Calculated properties

[DFT (r2SCAN)] Hf4Si3As5 [Pmm2]: magnetization M = 0.00 μB/atom
[HSE06+D3] As15Te2S16Br15 [P1]: calculated E_g (with SOC) = 1.01 eV, formation energy ΔE_cp relative to the most competing phases = 30 meV atom⁻¹
[r2SCAN+U] CoAlO3 [R-3]: magnetization M = 0.00 μB/atom
[hybrid DFT (HSE06)] BePdI4 [Ibam]: calculated smallest valence-to-conduction band separation at the same k-point = 2.30 eV, calculated E_g (with SOC) = 1.88 eV
[DFT (r2SCAN)] In7Ga8Al16IrO48 [P2], (100) surface: surface energy σ = 0.62 J/m²
[DFT (r2SCAN)] ZrNbFe3Rh intermetallic [R3m], (10-17) facet: surface energy σ = 2.51 J/m²
[DFT (r2SCAN)] scandium aluminum oxide (ScAlO3) [P6_3cm]: heat of formation = -3.58 eV/atom
[DFT (r2SCAN)] lanthanum osmium iridium arsenide (La4Os12Ir3As49) [R-3]: bulk elastic modulus = 139 GPa
[DFT (r2SCAN)] TlPb2BiTe4 [P4/mmm]: volume = 34.3 Å^3/atom
[DFT (r2SCAN)] silver niobium oxide (Ag3Nb4O12) [R-3]: volume = 13.1 Å^3/atom
[DFT (r2SCAN)] gadolinium magnesium hafnium oxide (Gd2MgHfO6) [Ibca]: shear modulus G = 57 GPa, modulus of elasticity in tension = 151 GPa
[DFT (r2SCAN)] DyYGaAlO6 [P-1] (remark: 4f moments left out): magnetization M = 0.00 μB/atom
[DFT (r2SCAN)] sodium hafnium nitride (NaHf2N3) [Fddd]: volume = 12.0 Å^3/atom
[r2SCAN+rVV10] Mg3In4 intermetallic [R-3], (3-1-21) facet: surface energy σ = 0.64 J/m²
[DFT (r2SCAN)] ruthenium silicide (RuSi2) [C2/m]: volume = 13.9 Å^3/atom
[DFT (r2SCAN)] Nb4MoGe5Sb5 [P4/nmm]: volume = 18.9 Å^3/atom
[DFT (r2SCAN)] Pd6AuAl intermetallic [C2/m]: heat of formation = -0.35 eV/atom
[r2SCAN+rVV10] Ta2WMo2O14 [P-1]: magnetization M = 0.00 μB/atom
[r2SCAN with the RPA's correction] beta-Mo2N, V_N^{0}: RPA-corrected E_f(V_N) = 0.39 eV
[DFT (r2SCAN)] yttrium iron germanide (YFeGe2) [P2_1/m], ISPIN = 1: calculated electronic band gap = 0.00 eV
[r2SCAN, from the Fermi surface] ReIr2 [Cmcm]: mean intraband plasma frequency = 5.84 eV
[DFT (r2SCAN)] Zr2CN [P63/mmc]: mass density = 6.73 g/cm³, formation energy ΔE_cp relative to the most competing phases = 186 meV atom⁻¹, energy of cohesion = 7.29 eV/atom, electronic DOS g(E_F) = 0.29 per eV per atom
[hybrid DFT (HSE06)] Mg8MoCd7Sn16As32 [P-4]: calculated electronic band gap = 0.50 eV
[the study of adsorption in HSE06+D4 (starting from r2SCAN+rVV10's structures)] K2TiSb2S6(0001) slab [P-3], slab: large: energy change on hydrogen adsorption using the HSE06 hybrid functional with Grimme's D4 dispersion = 0.34 eV